transition-state theory on r2SCAN+rVV10 run on clean (0001) facet of Ru, reaction HfCp2Me2 → Hf(C5H5)Me2* + C5H5* (HfCp2Me2 = bis(cyclopentadienyl)dimethylhafnium) at a full inhibitor layer of 3-hexyne (bound by hexyne → C6H9* + ½ H2; 3.2 per nm²), at a gas pressure of 10 Pa, in a 1.57 nm² simulation cell (remark: not checked against measurements; from a constrained structure, not a true saddle; with estimated vibrations) finished: log10 of the attempt frequency for reaction from the adsorbed state in s⁻¹ at 250 °C = 10.6, base-10 logarithm of the unimolecular rate constant from the adsorbed state in s⁻¹ at 250 °C = -26.8
transition-state theory on optB88-vdW//r2SCAN+rVV10 run on a-HfO2 with a surface OH coverage of 6.7 per nm², tetrakis(dimethylamido)hafnium adsorbed on a full inhibitor layer of octylphosphonic acid (bound by OctPO3H2 + OH* → PC8H17O3* + H* + H2O; 5.0 per nm²), less one molecule per cell,, 1.19 nm² periodic slab model (remark: not checked against measurements; one patch of a glass that a learned potential made; the reference layer relaxed to a lower form; with estimated vibrations) finished: log10 k_des (k_des in s⁻¹) for desorption of the intact molecule at 150 °C = 7.8, log10 k_des (k_des in s⁻¹) for desorption of the intact molecule at 250 °C = 10.0, log10 k_des (k_des in s⁻¹) for desorption of the intact molecule at 350 °C = 11.4
RPBE//r2SCAN+rVV10 run on clean (111) facet of Cu, inhibitor layer of diethyl disulfide (bound by Et2S2 → 2 C2H5S*), 1.48 nm² periodic slab model (remark: r2SCAN+rVV10 missed its lab check on layers' densities and losses) finished: θ_sat, until sites run out or further molecules gain over 1.3 eV less than the first = 2.7 molecules per nm²
r2SCAN+rVV10 run on clean TiN(100) surface, reaction Mo(CO)6 → Mo(CO)5* + CO* at a full inhibitor layer of hexanethiol (bound by HexSH → C6H13S* + ½ H2; 5.6 per nm²), 1.78 nm² periodic slab model (remark: not checked against measurements; from a constrained structure, not a true saddle; its electronic state is in doubt) finished: ΔETS (vs. separated reactants) = 8.16 eV, activation barrier from the adsorbed state = 8.47 eV, inhibitor-induced shift in transition-state energy (inhibited minus uninhibited surface, each at its best site) = 9.24 eV
ωB97M-V//r2SCAN+rVV10 run on amorphous SiO2 with 4.1 OH per nm², H2 adsorbed on a full inhibitor layer of octylphosphonic acid (bound by OctPO3H2 + OH* → PC8H18O3* + H2O; 4.1 per nm²), 1.45 nm² cell (remark: r2SCAN+rVV10 missed its lab check on layers' densities and losses; one patch of a glass that a learned potential made; the reference surface relaxed to a lower form; the slab has a lower form) finished: E_ads of the molecule (negative = bound) = -0.08 eV
optB88-vdW//r2SCAN+rVV10 run on clean (110) facet of W, reaction Hf(MeCp)2Me2 → C14H19Hf* + H* (by C-H scission; Hf(MeCp)2Me2 = dimethylbis(methylcyclopentadienyl)hafnium) at a full inhibitor layer of acetic acid (bound by AcOH → C2H3O2* + ½ H2; 7.4 per nm²), 1.48 nm² periodic slab model (remark: not checked against measurements; from a constrained structure, not a true saddle; its electronic state is in doubt; the inhibitors move aside, over an unknown barrier) finished: activation barrier from the adsorbed state = 5.10 eV
transition-state theory on r2SCAN+rVV10 run on p(2×2) asymmetric-dimer structure of clean Ge(100), reaction Si3H8 → SiH(SiH3)2* + H*, at a gas pressure of 10 Pa, in a 1.28 nm² simulation cell (remark: this method missed its lab check on sticking probabilities; a lower path may exist) finished: activation energy for reaction out of the adsorbed state from the Arrhenius equation at 250 °C = 0.45 eV, log10 of the attempt frequency for reaction from the adsorbed state in s⁻¹ at 250 °C = 13.2, base-10 logarithm of the unimolecular rate constant from the adsorbed state in s⁻¹ at 250 °C = 8.9, log10 of the rate constant of the reverse reaction in s⁻¹ at 250 °C = -4.4, log10 of the reaction probability per surface collision at 250 °C = -2.5
rev-vdW-DF2//r2SCAN+rVV10 run on hydroxylated monoclinic ZrO2(-111), with 4.5 bridging OH per nm², reaction [C6H5N]H* + Zr(NMe2)4 → [C6H5N]Zr(NMe2)3* + HNMe2 (Zr(NMe2)4 = tetrakis(dimethylamido)zirconium) at a full inhibitor layer of aniline (bound by aniline + OH* → C6H6N* + H2O; 2.3 per nm²), less one molecule per cell,, 1.33 nm² cell (remark: not checked against measurements) finished: ΔETS (vs. separated reactants) = -0.41 eV, activation barrier from the adsorbed state = 1.18 eV, reaction energy with the products still adsorbed, referenced to the separated reactants = -1.54 eV, reaction energy between isolated reactants and isolated products = -2.05 eV